Simulation summary

compound & symmetry & case & method & remark & result \\
\hline
hydroxylated α-Al2O3(0001), with 15.3 bridging OH per nm² & - & N atom (in a molecule with no bond to the surface; bonded to 2 H and C; accepting an H bond from O, donating an H bond to O) of intact adsorbed BuNH2, coverage 0.73 per nm² & PBEsol ΔSCF on r2SCAN+rVV10 geometries & - & core-level N 1s binding energy (from the vacuum level of the adsorbate-free surface, calibrated to one measured line) 403.88 eV \\
isolated B adatom on clean β-Mo2N(001) & - & - & transition-state theory on r2SCAN+rVV10 with rev-vdW-DF2's prefactor & this method missed its lab check on barriers; the slab's magnetism may be an artefact & rate per path of hopping in the easiest direction (25 °C) 9.2e-31 s⁻¹; rate per path of hopping in the easiest direction (100 °C) 4.3e-22 s⁻¹; rate per path of hopping in the easiest direction (250 °C) 3.4e-12 s⁻¹; rate per path of hopping in the easiest direction (400 °C) 1e-06 s⁻¹ \\
hydroxylated m-HfO2(-111) slab, 2.3 OH nm⁻² terminal and 2.3 OH nm⁻² bridging, after exchanging 3.1 OH per nm² for Cl & - & one impact of a neutral 50 eV Ar atom, normal incidence, aimed 0.1 Å from the highest Hf atom, on a line passing 1.87 Å from O at the top and 0.10 Å from Hf 1.0 Å below the top, slab at 0 K, at the moment of greatest force on the projectile & r2SCAN & not checked against measurements; the pseudopotentials make the closest collision's repulsion too high; one trajectory, not a mean & potential energy (relative to the slab at rest and the projectile far away) 40.55 eV \\
bare Ge(100), with buckled dimers (p(2×2)) & - & C atom (bonded to H, N and C; C-N 1.34 Å, C-C 1.41 Å) of intact adsorbed pyrrole, coverage 0.78 per nm² & r2SCAN+rVV10 & - & bond length C-H 1.08 Å; height above the adsorbate-free surface's top heavy atom 1.3 Å \\
gaseous Mg(OH)(dmap) & - & name: (1-dimethylamino-2-propoxo)(hydroxo)magnesium & PBE0-D3(BJ)//ωB97X-D3(BJ) & not checked against measurements; the ion is at best metastable; a dipole-bound anion wouldn't show in this basis & adiabatic electron affinity -0.01 eV \\
aqueous Si-Si bond cleavage of SiF2-Si by HF2⁻ plus NH4⁺, ten-atom silicon cage capped with H, edge site, as on the (100) face (cluster model) & - & 3 additional explicit water molecules, 1 M preassociated etchant, associative pathway & r2SCAN-D4/SMD//B3LYP-D4 & this method missed its lab check & Gibbs energy of the reactant complex relative to the separated reactants (25 °C) 21.5 kJ/mol; Gibbs energy of the first transition state relative to the separated reactants (Si-F forms, 25 °C) 28.2 kJ/mol; Gibbs energy of the first intermediate relative to the separated reactants (adduct, 25 °C) 7.2 kJ/mol; Gibbs energy of the second intermediate relative to the separated reactants (with the bond broken and a new group on the center, 25 °C) 36.8 kJ/mol; Gibbs energy of the third transition state relative to the separated reactants (Si-O forms and H transfer, 25 °C) 38.6 kJ/mol; Gibbs energy of the product complex relative to the separated reactants (25 °C) -110.4 kJ/mol \\
initially bare Si(100), with buckled dimers (p(2×2)), after adding 13.5 F per nm² & - & one impact of a neutral 50 eV Ar atom, incident along the normal, on a line that passes 1.99 Å from F 0.9 Å above the top and 1.23 Å from F 0.2 Å below the top, slab at 0 K & r2SCAN molecular dynamics & not checked against measurements; one trajectory, not a mean & kinetic energy of the SiF2 ejected from the front 0.81 eV; exit angle of the SiF2 ejected from the front (from the normal) 2 degrees; rotational and vibrational kinetic energy of the SiF2 ejected from the front (as it comes clear) 0.50 eV \\
gallium vacancy near the interface of Al2O3 with the As-terminated (001) surface of In0.5Ga0.5As & - & 8.3 Å into the In0.5Ga0.5As from interface 1, the upper As-terminated (001) face of In0.5Ga0.5As against Al2O3, site bonded to 4 As & HSE06 & one site in one model & net spin moment (charge state -2) 1 μB; shortest distance across the vacancy, As-As (charge state -2) 3.44 Å; largest Hirshfeld spin of one atom, on As (charge state -2) 0.52 μB \\
monoclinic ZrO2 & - & Al_Zr-La_Zr complex, charge state -1, total spin 1/2, approximate point group C1 & DD-PBE0 on HSE06 geometries & this charge is never the stable one & net spin on all the Al atoms 0.00 electrons; net spin on all the La atoms 0.01 electrons; net spin on all the O atoms 1.02 electrons; net spin on all the Zr atoms -0.03 electrons \\
hydroxylated wurtzite ZnO(0001) (5.6 bridging OH nm⁻²) & - & reaction O-H* + Sn(tBu)(NMe2)3 → O-Sn(tBu)(NMe2)2* + HNMe2 (first ligand exchange), slab model with a 1.08 nm² lateral cell & RPBE//r2SCAN+rVV10 & not checked against measurements; the polar slab has an unscreened field & reaction energy (from the separated reactants to the separated products, at the best site found) 0.06 eV \\
wurtzite CdS & P63mc, hexagonal & Pd_i & r2SCAN+rVV10 with HSE06 band edges & a lower state may be missing; less sure for a partly filled d or f shell; a charge may not be stable & transition level above valence band (+2/+1) 0.28 eV; transition level below conduction band (+2/+1) 1.95 eV \\
vacant oxygen site near the boundary between (11-20)-oriented ZnO and its amorphous Al2O3 overlayer & - & a-Al2O3 side, 3.5 Å from interface 2, site with 3 Al nearest neighbors & HSE06 & one site in one model; shallow levels aren't counted; a nearby site is lower; a lower state of another sort isn't counted; a lower structure may be missing & stable charge across the gap of ZnO 2 e \\
the reactant complex of the gas-phase protolysis TaI5 + (CH3)3CNH2 → Ta((CH3)3CNH)I4 + HI & - & singlet & ωB97X-D3(BJ) & - & H-I distance (bond that the reaction forms) 2.96 Å; H-I Mayer bond order (bond that the reaction forms) 0.00 \\
freestanding (100)-oriented nonpolar Pbcn Hf0.5Zr0.5O2 thin film with a thickness of 6 cation layers & - & indices based on a 4.9 × 5.7 × 5.2 Å unit cell, alternating Hf/Zr layers, 1 NH substituted for O per 30 Å² on each side & r2SCAN on r2SCAN+rVV10 geometries & not checked against measurements; it may have no barrier to the lower form; only metastable & surface energy (mean of both faces, relative to the crystal and free NH3 and H2O at 0 K) 2.67 J/m²; energy relative to the bulk monoclinic (P21/c) phase and free NH3 and H2O at 0 K 929.8 meV per cation \\
the bcc Mo(110) / 4 atomic planes of CsCl-type NiAl(110) / bcc Mo(110) junction & - & listed from the bottom up, matched at 6:4:6 surface cells, strained by up to 3.1%, each crystal's close-packed rows turned from the last one's by 16° then 16° & r2SCAN + Landauer transport & this method missed its lab check on sharp joins of pure metals; an idealized interface & specific resistance 2.58 fΩ m²; mean electron reflection probability 74.4 %; Landauer conductance per area 0.2885 ×10¹⁵ S/m² \\
rhombohedral AlLaO3 & - & Mg_Al-N_O complex, charge +4, C1 symmetry, atom: the defect's N, with 2 O and 2 La as neighbours & r2SCAN & - & single-atom (Einstein) wavenumber (stiffest axis, with all other atoms held) 927 cm-1; single-atom (Einstein) wavenumber (middle axis, with all other atoms held) 877 cm-1; single-atom (Einstein) wavenumber (softest axis, with all other atoms held) 546 cm-1 \\
O2* → 2 O* on Ir(111) with 2.5 nm⁻² of preadsorbed Me-amd & - & 1.61 nm² cell, Me-amd: N,N'-dimethylacetamidinate & rev-vdW-DF2 & this method missed its lab check on clean surfaces' barriers; any barrier to entering the layer is left out & energy of the transition state relative to the gas-phase reactant -1.87 eV \\
GaN(10-10) surface with every topmost Ga capped by one NH2 and every topmost N by one H & - & surface Ga atom (bonded to 3 N, and to C of the adsorbate; 1.7 Å below the adsorbate-free surface's top heavy atom) beside reacted CO (turned into CH2NO (with NH2 from the slab, on Ga)), at a coverage of 1.01/nm² & HSE06 ΔSCF on r2SCAN+rVV10 geometries & its lab check passed, but had no case like this; its calibration, in a metal, may not carry over; other products may be lower & core-level Ga 2p3/2 binding energy (from the vacuum level of the adsorbate-free surface, calibrated to one measured line) 1121.21 eV \\
amorphous InGaZnO4 (cooled at 3 K/ps) & - & O atom (neighbours Ga at 1.88 Å (which has 4 O), Zn at 1.93 Å (4 O), Zn at 2.08 Å (4 O), Zn at 2.11 Å (4 O); 2.5 Å from the defect) at an O vacancy (charge +2; the missing O was bonded to 1 In, 1 Ga and 2 Zn; nearest metals Zn at 2.1 Å, In at 2.2 Å, Zn at 2.3 Å, Ga at 2.6 Å and Ga at 3.6 Å), 1 eV broadening, energy scale calibrated to ZnO's measured peak & LAK with a full core hole on r2SCAN geometries & such values missed their lab check; a learned potential made the glass; includes a lasting rearrangement of the glass & onset of the O K-edge absorption (where the cross-section reaches 0.25 Mb) 532.16 eV; centroid of the O K-edge absorption (over 528 to 548 eV) 538.74 eV; peak energy of the O K-edge absorption (1st of 3 peaks) 534.0 eV; peak energy of the O K-edge absorption (2nd of 3 peaks) 536.1 eV; peak energy of the O K-edge absorption (3rd of 3 peaks) 543.0 eV \\
amorphous Ga-Zn oxide (Ga:Zn = 2:1) & - & O atom (bonded to 3 Ga; 3.03 Å from the defect) at interstitial H (charge -1; as a hydroxyl; nearest metals Ga at 2.4 Å, Zn at 2.5 Å, Zn at 2.6 Å, Zn at 2.6 Å and Ga at 2.7 Å) & r2SCAN & not checked against measurements; a learned potential made the glass; metals trap two of the electrons; includes a lasting rearrangement of the glass; without the cell's charged background, about 0.2 eV higher per unit of positive charge; with the core hole its sign may differ & initial-state O 1s binding-energy shift (relative to its element's mean in the defect-free film) 0.19 eV; initial-state O 1s binding-energy shift (relative to the same atom without the defect) 0.17 eV \\
diamond (C) & - & Mg_C-N_C complex, charge 0, spin 1/2, about Cs symmetry, nucleus: C with 4 C at 1.52 to 1.55 Å, 2.29 Å from the atom with the most spin & HSE06 & - & isotropic ¹³C hyperfine coupling a 31.3 MHz; axial ¹³C hyperfine coupling b (A∥ = a + 2b) 5.40 MHz; net spin on the atom (in its Voronoi cell) 0.040 electrons; net s spin on the atom (in its PAW sphere) 0.005 electrons; net p spin on the atom (in its PAW sphere) 0.026 electrons \\
α-Si3N4 & - & Er_Si, 6c site, 4-fold coordinated by nitrogen, average site–N distance 1.74 Å & r2SCAN with HSE06 band edges & a further charge may be stable; this method missed its lab check & highest stable charge 1 e \\
OH-functionalized amorphous SiO2 at 4.1 OH/nm² & - & etch step (*O)3SiF + HBr(g) → (*O)2SiBrF + *OH (HBr breaking the Si-O back bond), Si center, neighbors before reaction F (1.58 Å), O (1.60 Å), O (1.61 Å) and O (1.63 Å), scission of the 1.63 Å bond, 1.45 nm² cell & r2SCAN+rVV10 & this method missed its lab check on barriers; one patch of a glass that a learned potential made; one site of one small amorphous model; the reference surface relaxed to a lower form; the surface is metastable, as it has a lower form & activation barrier (from the adsorbed state) 1.28 eV; transition-state energy (relative to the separated reactants) 0.99 eV; reverse barrier 1.61 eV; overall barrier (largest rise from any state to a later one) 1.28 eV \\
gaseous MoO2Cl(NMe2) & - & name: chloro(dimethylamido)dioxomolybdenum & G0W0@ωB97X-D3(BJ)//ωB97X-D3(BJ) & not checked against measurements & binding energy of occupied level 7 (counted from the highest, with levels of like energy grouped) 13.7 eV; binding energy of occupied level 8 (counted from the highest, with levels of like energy grouped) 14.0 eV; binding energy of occupied level 9 (counted from the highest, with levels of like energy grouped) 14.2 eV; binding energy of occupied level 10 (counted from the highest, with levels of like energy grouped) 14.5 eV; binding energy of occupied level 11 (counted from the highest, with levels of like energy grouped) 14.7 eV; binding energy of occupied level 12 (counted from the highest, with levels of like energy grouped) 16.5 eV \\
the reaction BH2OC(CH3)(CHC(CH3)(O))* → BHOC(CH3)(CHC(CH3)(O))* + H* on Rh(100) & - & - & optB88-vdW//rev-vdW-DF2 & the same calculation in rev-vdW-DF2 missed its lab check & energy of the transition state relative to the gas-phase reactant -1.69 eV \\
ζ-Nb2O5 & - & Mg_i & DD-RSH-CAM & a lower state may be missing; this method missed its lab check & transition level below conduction band (+2/+1) 0.49 eV \\
the reaction CF* → C* + F* on Ru(0001) precovered with 3.9 C per nm² & - & 1.02 nm² cell & rev-vdW-DF2 & not checked against measurements; the layer rearranges into a higher form than its reference, and a lower one may exist; the search may have missed a lower arrangement of the layer & reaction energy (each species adsorbed separately) 0.32 eV \\
Pd_4 cluster on clean Si-Co-Si-trilayer-terminated CoSi2(111) & - & unreacted on the surface & RPBE & the same calculation in r2SCAN+rVV10 missed its lab check & energy of the heaped or upright form less the flat-lying form 2.56 eV \\
lone P ad-atom on Re(0001) & - & - & r2SCAN+rVV10 & - & distance to the nearest Re atom (at the easiest hop's saddle) 2.29 Å; height above the clean surface's outermost atom (at the easiest hop's saddle) 1.82 Å; Bader charge (at the easiest hop's saddle) -0.44 e; magnitude of its Hirshfeld spin moment (at the easiest hop's saddle) 0.00 μB \\
Cu occupying Sc sites at the coincidence-lattice interface of Al3Sc(111) against Ta-terminated TaN(0001) (WC structure) & - & one solute atom per 0.87 nm², with TaN strained -1.6% and -1.6% to fit a 1:4 surface-cell match at 0° rotation & r2SCAN & this method missed its lab check; an idealized interface, with no sites tried inside the TaN; the host has moments that may be an artifact; the conductor would break within itself first & Rice-Wang change in the work of separation per solute atom (negative if embrittling) (solute on the Al3Sc fracture surface) 0.08 eV; change in the work of separation per area (solute on the Al3Sc fracture surface) 0.01 J/m² \\
InAlP2 (P-4m2) with 3.12% S substitution for P (6.8×10²⁰ cm⁻³) & - & long-range-ordered alloy, regularly spaced neutral dopants, constrained to the pristine r2SCAN cell, no SO coupling & r2SCAN & not checked against measurements & dopant scattering potential for electrons (rms matrix element times cell volume, between states 1.11 Å⁻¹ apart and 0.14 eV from the band edge) 62 eV Å³ \\
wurtzite ZnS with Cd on 33.3% of the cation sites & - & stress-free, one quasi-random Zn32Cd16S48 cell & LDA & not checked against measurements & static permittivity perpendicular to c (at fixed strain) 8.88; static permittivity along c (at fixed strain) 9.40; optical permittivity perpendicular to c 6.21; optical permittivity along c 6.34 \\